Computed values

| Crystal | Symmetry | Case | Method | Remark | Result |
|---|---|---|---|---|---|
| amorphous InGaZnO4 | - | O atom (neighbours Ga at 1.85 Å (which has 3 O), Ga at 1.89 Å (4 O), In at 2.13 Å (6 O); 3.24 Å from the defect) at an O vacancy (charge +1; the missing O was bonded to 2 Ga and 1 Zn; nearest metals Ga at 2.3 Å, Zn at 2.7 Å, Ga at 3.2 Å, Ga at 3.3 Å and Zn at 3.5 Å) | HSE06 on r2SCAN geometries | not checked against measurements; a learned potential made the glass; this form is never the stable one in HSE06 | A_iso(¹⁷O) -45.3 MHz; smallest-magnitude principal value of the ¹⁷O hyperfine tensor -34.6 MHz; principal ¹⁷O hyperfine coupling constant of intermediate magnitude -35.2 MHz; ¹⁷O hyperfine coupling A_zz (largest-magnitude principal value) -66.0 MHz |
| amorphous In-Ga-Zn-O (In:Ga:Zn = 1:3:2) | - | Ga atom (neighbours O at 1.82, 1.84, 1.87 and 1.89 Å; nearest metal Zn at 2.96 Å; 6.97 Å from the defect) at an O vacancy (charge +1; the missing O was bonded to 2 Ga and 1 Zn; nearest metals Zn at 2.0 Å, Ga at 2.3 Å, Ga at 2.4 Å, Ga at 3.0 Å and In at 3.4 Å) | HSE06 on r2SCAN geometries | a learned potential made the glass; this form is never the stable one in HSE06 | atomic s spin population ρ_s in the PAW sphere 0.002 electrons; p-electron spin moment of the atom within its PAW sphere 0.002 electrons; d-orbital spin population in the atom's PAW sphere 0.001 electrons |
| initially bare Ru(10-10), after adsorbing 4.4 O per nm² | - | 0.92 nm² cell | r2SCAN+rVV10 | r2SCAN+rVV10's magnetism here may be an artefact | average Bader charge on added O atoms coordinated to 3 Ru -0.90 e; mean O-Ru bond distance for added O coordinated to 3 Ru 2.007 Å |
| sublimation Cu3(C5ClF6N2)3(s) → Cu3(C5ClF6N2)3(g) (C5ClF6N2 has SMILES FC(F)(F)c1n[n-]c(C(F)(F)F)c1Cl) | - | molecular crystal, sp. gr. P-1, Z_prim = 2, one ordered configuration of the disordered crystal | PBE0-D4//rev-vdW-DF2 | the same calculation in rev-vdW-DF2 missed its lab check on differences between like compounds | energy of sublimation in the static-lattice approximation 163.1 kJ/mol; estimated sublimation enthalpy ΔH_sub at 298 K (static ΔE_sub − 2RT) 158.1 kJ/mol; change in D4 dispersion energy on sublimation (static, gas minus crystal) 189.5 kJ/mol |
| amorphous Si3N4 with F and NH surface densities of 4.3 and 4.3 nm⁻², respectively | - | etch step (*N)SiF3 + COF2(g) → *N(COF) + SiF4(g) (COF2 breaking the last Si-N back bond; once the site has reacted with 2 HF), Si site with initial Si-F bond lengths of 1.57, 1.58 and 1.58 Å and Si-N of 1.67 Å, cleavage of the 1.67 Å bond, 1.16 nm² surface cell | transition-state theory on rev-vdW-DF2//r2SCAN+rVV10 | r2SCAN+rVV10 missed its lab check on barriers; its edge-sharing tetrahedra may be unusually reactive; one patch of a glass that a learned potential made; one site of one small amorphous model; the surface is metastable, as it has a lower form | log base 10 of the number of barrier crossings per second per open site from the gas at 25 °C and 1 Torr -27.0; log base 10 of the number of barrier crossings per second per open site from the gas at 250 °C and 1 Torr -15.5; log base 10 of the number of barrier crossings per second per open site from the gas at 600 °C and 1 Torr -9.1; log base 10 of the per-second reaction rate constant of the adsorbed species at 25 °C -23.0; log base 10 of the per-second reaction rate constant of the adsorbed species at 250 °C -8.9; log base 10 of the per-second reaction rate constant of the adsorbed species at 600 °C -1.4 |
| reaction Ta((CH3)3CNH)(NH2)* → Ta((CH3)3CNH2)(NH)* on N-terminated ε-TaN(10-11) | - | - | harmonic transition-state theory on r2SCAN+rVV10//rev-vdW-DF2 | the same calculation in rev-vdW-DF2 missed its lab check on barriers | log₁₀ of the forward rate constant k_f (s⁻¹) at 200 °C -3.2; log₁₀ of the forward rate constant k_f (s⁻¹) at 300 °C -0.2; log₁₀ of the forward rate constant k_f (s⁻¹) at 400 °C 1.9; log10 of the reverse rate coefficient in s⁻¹ at 300 °C 2.2 |
| amorphous InZnO_x (In/Zn = 1/5) | - | Zn atom (neighbours O at 1.86, 1.94 and 1.98 Å; nearest metal Zn at 2.62 Å; 2.21 Å from the defect) at an O vacancy holding one H (charge 0; as H on metal; the missing O was bonded to 1 In and 2 Zn; nearest metals In at 1.7 Å, Zn at 2.2 Å, Zn at 2.5 Å, Zn at 2.6 Å and Zn at 3.1 Å) | LAK on r2SCAN geometries | not checked against measurements; a learned potential made the glass; the isotropic part lacks core polarization; this form is never the stable one in HSE06 | contact hyperfine coupling to the Zn-67 nucleus -0.6 MHz; principal ⁶⁷Zn HFCC (smallest in magnitude) -5.0 MHz; principal ⁶⁷Zn HFCC (middle in magnitude) -8.5 MHz; ⁶⁷Zn hyperfine tensor eigenvalue of greatest magnitude 11.7 MHz |
| In3AlAs4 | P-43m | N on As's site, an ordered alloy | DD-RSH-CAM | - | only stable charge state q 0.00 e |